First-principles data

| Formula | Space group | System | Method | Result |
|---|---|---|---|---|
| In₂Al₂N₃P | Pm, No. 6 | neutral P vacancy defect (next to 2 Al and 2 In), relative to the pure elements, supercell of 32 atoms | MACE-MPA-0 (machine-learned potential) | E_form 0.88 eV |
| Ga₂Al₄AsSb₅ | P3m1, No. 156 | neutral Sb vacancy defect (site 2 of 5), calculated in a cell of 36 atoms | LAK | calculated HOMO-LUMO gap 0.000 eV |
| MgCd₃Zn₂S₆ | Cm, No. 8 | - | LC-ωPBE | calculated bandgap 8.01 eV |
| La₂RhPtP₂ | P-6m2, No. 187 | - | SevenNet-l3i5 (machine-learned potential) | Voigt–Reuss–Hill shear modulus 29.90 GPa; aggregate Young's modulus Y (VRH) 82.43 GPa; elastic stiffness c11 183.5 GPa; elastic stiffness c12 137.6 GPa; elastic stiffness c13 74.37 GPa; elastic stiffness c33 128.1 GPa |